{"formula": "gas-phase oxidative addition RhCp + CH4 → RhH(CH3)Cp", "xc": "r²SCAN-D4//ωB97X-D3(BJ)", "remark": "the same calculation in ωB97M-V missed its lab check on activation energies; DFT didn't confirm the whole path; part of the path wasn't followed, so the barrier may be higher", "enthalpy of the activated complex at 298 K relative to the separated-reactant asymptote (triplet route, elementary step 2 of 2) [kJ/mol]": -21.2}
{"formula": "the gas-phase protolysis NbI5 + N2H4 → Nb(NH2NH)I4 + HI", "xc": "PW6B95-D3(BJ)//ωB97X-D3(BJ)", "remark": "the same calculation in ωB97M-V missed its lab check on activation energies", "enthalpy of the singlet transition state for step 1 of 2 relative to the separated reactants at 298 K [kJ/mol]": -52.1}
{"formula": "gas-phase conversion of RhCl(PF3)2 to Rh(SiHCl2)(PF3)2 via silylation by SiH2Cl2 with release of HCl", "xc": "r²SCAN-D4//ωB97X-D3(BJ)", "remark": "not checked against measurements", "enthalpy of the singlet transition state for step 2 of 2 relative to the separated reactants at 298 K [kJ/mol]": -22.6}
{"formula": "gas-phase ligand exchange between AlF3 and Zn(C2H5)2 to form Al(C2H5)F2 and Zn(C2H5)F", "xc": "ωB97M-V//ωB97X-D3(BJ)", "remark": "not checked against measurements; the saddle lies below the separated products; part of the path wasn't followed, so the barrier may be higher", "enthalpy of the singlet transition state relative to the separated reactants at 298 K [kJ/mol]": -92.8}
{"formula": "gas-phase ligand exchange between IrF6 and Al(CH3)3 to form Ir(CH3)F5 and Al(CH3)2F", "xc": "r²SCAN-D4//ωB97X-D3(BJ)", "remark": "not checked against measurements; strong spin-orbit coupling is left out", "transition-state enthalpy at 298 K (relative to the separated reactants, quartet path, step 2 of 2) [kJ/mol]": -152.8}
{"formula": "gas-phase protolysis Ru(C2H5)Cp(CO)2 + HCOOH → Ru(HCOO)Cp(CO)2 + C2H6", "xc": "ωB97M-V//ωB97X-D3(BJ)", "remark": "this method missed its lab check on activation energies; one step's saddle wasn't found in DFT", "enthalpy of the singlet transition state for step 1 of 2 relative to the separated reactants at 298 K [kJ/mol]": 99.4}
{"formula": "the gas-phase oxidative addition RhCl(PF3)2 + H2 → RhH2Cl(PF3)2", "xc": "PBE0-D3(BJ)//ωB97X-D3(BJ)", "remark": "the same calculation in ωB97M-V missed its lab check on activation energies", "enthalpy of the singlet transition state for step 2 of 2 relative to the separated reactants at 298 K [kJ/mol]": -41.3}
{"formula": "the gas-phase ligand exchange Rh(cod)Cp + AlH3 → RhH(cod) + AlH2Cp", "case": "cod: 1,5-cyclooctadiene", "xc": "PBE0-D3(BJ)//ωB97X-D3(BJ)", "remark": "not checked against measurements; one step's saddle wasn't found in DFT", "enthalpy of the singlet transition state for step 1 of 2 relative to the separated reactants at 298 K [kJ/mol]": -0.1}